AlIrFe2 (P4/mmm) | PBEsol | formation enthalpy: -0.17 eV per atom